DFT results

When the Si–Si complex (Si_Al–Si_Al) in wurtzite AlN in P6_3mc (charge state 0, C1 symmetry, close to Cs) is calculated with PBEsol at r2SCAN's lattice, the defect bond length d_Si-N (shortest) is 1.721 angstrom and the ⟨d(Si–N)⟩ (3 neighbors, defect Si with the larger minimum Si–N distance) is 1.794 angstrom.

When a Si atom (bonded to 2 N and 2 C) of intact adsorbed SiMe2(NMe2)2 on clean anatase TiO2(101) surface (coverage = 0.86/nm2) is calculated with r2SCAN+rVV10, the bond distance R(Si–N) is 1.82 angstrom, the Si-C bond length (min) is 1.86 angstrom, the longest Si-C bond distance is 1.88 angstrom and the height z (z = 0 at the top heavy atom of the adsorbate-free surface) is 2.4 angstrom.

We ran r²SCAN on the vacancy–Si complex (V_Ga–Si_Ga) in wurtzite GaN (C1-symmetric defect with net charge -1) (remark: the defect has a further local mode, which wasn't calculated) and found that its defect bond length d_Si-N (shortest) is 1.692 angstrom and its net spin magnetic moment is 1 μB.

We ran r2SCAN+rVV10 on a Si atom (bonded to N and 3 C) of intact adsorbed SiMe3(NMe2) on bare bixbyite In2O3(111) (coverage 0.56 per nm²) and found that its bond distance R(Si–N) is 1.83 angstrom, its Si-C bond length (min) is 1.86 angstrom, its longest Si-C bond distance is 1.88 angstrom and its height z (z = 0 at the top heavy atom of the adsorbate-free surface) is 2.3 angstrom.